At the hybrid DFT (HSE06) level, Sn2ZnNiU2 (P-6m2) (+1% biaxial strain in the (0001) plane) shows a net spin moment of 1.0 Bohr magnetons per atom.

According to rev-vdW-DF2, RhSeSO8 (Cm) (at 2 GPa) has a net spin moment of 0.1 Bohr magnetons per atom.

According to DFT (r2SCAN), Nb3MnSi2Sn2 (P-6m2) has a net spin moment of 0.3 Bohr magnetons per atom.

At the rev-vdW-DF2+U level, TaFeSr2O6 (P4/mmm) (+3% biaxial strain in the (001) plane, other dimensions held) shows a net spin moment of 0.5 Bohr magnetons per atom.

At the PBEsol+SOC level, RbReF6 (Fm-3m) shows a net spin moment of 0.2 Bohr magnetons per atom.

According to PBEsol+SOC, Pd12V2AlTi (I4/mmm) has a net spin moment of 0.1 Bohr magnetons per atom.

According to DFT-PBEsol, HfCuF6 (R-3) has a net spin moment of 0.1 Bohr magnetons per atom.

At the DFT (LDA) level, Ga3Mn2 (P-3m1) (spins ferromagnetic) shows a net spin moment of 0.6 Bohr magnetons per atom.

According to SCAN, Cr3Fe2Pt (P3m1) (remark: doubtful) has a net spin moment of 1.4 Bohr magnetons per atom.

According to rVV10, C4H12Br4FeP (F-43m) (+2% biaxial strain in the (001) plane, other dimensions held) has a net spin moment of 0.2 Bohr magnetons per atom.

At the DFT-PBEsol level, Al2Pt4MnV (P4mm) (+2.25% shear strain between [100] and [001]) shows a net spin moment of 0.0 Bohr magnetons per atom.

According to DFT (LDA), CaCrCoC2 (I-4m2) (spins up-up-down) (remark: doubtful: the run may have ended in a false, metastable or unconverged electronic or spin state) has a net spin moment of 0.0 Bohr magnetons per atom.

According to DFT-PBEsol, a nanosheet of Sn3MoSe8 (remark: not the ground state) has a net spin moment of 0.1 Bohr magnetons per atom.

According to PBE+U, Sc2Gd2SrO7 (I4/mmm) has a net spin moment of 1.2 Bohr magnetons per atom.

At the optB88-vdW level, Ni2PdPt2Fe3 (Pmmm) shows a net spin moment of 1.4 Bohr magnetons per atom.

According to DFT-PBEsol, NbFeLaBaO6 (Cm) has a net spin moment of 0.4 Bohr magnetons per atom.

According to AM05, PtFeO4 (Imm2) has a net spin moment of 0.0 Bohr magnetons per atom.

At the DFT-PBEsol level, Ru2CoSb (Fm-3m) (+3% biaxial strain in the (111) plane, other dimensions held) shows a net spin moment of 0.7 Bohr magnetons per atom.

At the TM level, Pd5CrTe (P4/mmm) shows a net spin moment of 0.0 Bohr magnetons per atom.

According to DFT-PBEsol, NiCuAg2Co2 (C2/m) has a net spin moment of 0.6 Bohr magnetons per atom.

According to DFT-PBEsol, GaMn4C2As (P-6m2) (at 1.5 GPa) has a net spin moment of 0.8 Bohr magnetons per atom.

At the HISS level, Ni12Fe3Mn (P4/mmm) shows a net spin moment of 1.5 Bohr magnetons per atom.

At the DFT-PBEsol level, Co3U2Si (P6_3/mmc) shows a net spin moment of 0.0 Bohr magnetons per atom.

According to DFT-PBEsol, Co3Fe (P4/mmm) (on the lattice of FeRu3) has a net spin moment of 1.1 Bohr magnetons per atom.

At the PBEsol+SOC level, CoNi2Pd2Cu3 (P4mm) shows a net spin moment of 0.4 Bohr magnetons per atom.

At the DFT (r2SCAN) level, Ag2Mn (C2/m) (+1.5% biaxial strain in the (010) plane, other dimensions held) shows a net spin moment of 0.0 Bohr magnetons per atom.

According to r2SCAN-L, Pt4Co3Mo (I4/mmm) has a net spin moment of 0.8 Bohr magnetons per atom.

At the DFT-PBEsol level, MnRb3O4 (I-42m) (on the lattice of K3MnO4) shows a net spin moment of 0.2 Bohr magnetons per atom.

At the hybrid DFT (HSE06) level, CoCaSr2S6 (P2_1/c) shows a net spin moment of 0.1 Bohr magnetons per atom.

According to hybrid DFT (HSE06), Co4Cu (R-3m) has a net spin moment of 1.5 Bohr magnetons per atom.

According to DFT (LDA), AlCo7 (Fm-3m) (+1.6% biaxial strain in the (001) plane, other dimensions held) has a net spin moment of 1.2 Bohr magnetons per atom.

At the HSEsol level, PuNTe (P4/nmm) shows a net spin moment of 1.1 Bohr magnetons per atom.